- Ba2Au3Ga4Sb (space group P-4m2): r²SCAN absorption of a small sphere in water (400 to 700 nm) 17 μm²/μm³, absorption of a small sphere in water (700 to 1350 nm) 5.2 μm²/μm³
- rhombohedral Ag1 Pt8 Y3 (space group R3m, #160): r²SCAN interband ε2 (3 eV) 12, interband ε2 (5 eV) 6.7